[r²SCAN ΔSCF on r²SCAN+rVV10 geometries] (-111)-oriented monoclinic HfO2 after surface hydroxylation (2.3 × 10¹⁴ terminal and 2.3 × 10¹⁴ bridging OH groups/cm²), surface Hf atom (bonded to 6 O, and to N of the adsorbate; 1.8 Å below the adsorbate-free surface's top heavy atom) beside intact adsorbed NMe3, adsorbed at an areal density of 0.76/nm² (remark: its lab check passed, but had no case like this; less sure for a transition metal in a compound): ΔBE(Hf 4f7/2) vs. the substrate peak = -0.14 eV, initial-state contribution to the substrate-referenced hafnium 4f7/2 binding-energy shift = -0.18 eV, final-state contribution to the Hf 4f7/2 core-level shift relative to the substrate peak = 0.04 eV